First-principles data

formula	symmetry	method	electron effective mass m* [m0]
monoclinic ZrLi2Se3	No. 12	PBEsol	0.47
trigonal CdPbSe2	No. 156	r2SCAN+rVV10	0.37